Calculated properties

rhombohedral Sr3TeO6 in R-3, #148; HSE06; computed band gap 5.2 eV
orthorhombic MgLi2F4 in Pbam, #55; r²SCAN; computed band gap 8.7 eV
monoclinic ordered CuPSe0.5S0.5 in Cc, #9; r²SCAN; computed band gap 0.9 eV
orthorhombic ZnCd2S3 in Cmc21, #36; HSE06; computed band gap 2.5 eV
tetragonal Sn4MgLi in P4/mmm, #123; r²SCAN; computed band gap 0.0 eV
cubic NbPbO3 in Pm-3m, #221; r²SCAN; computed band gap 0.0 eV
monoclinic AsSI in P21/c, #14; HSE06; computed band gap 2.6 eV
In2S3 in Cm; HSE06; computed band gap 1.9 eV; vs experimental value: In2S3 (β, I41/amd): band gap 2.0 eV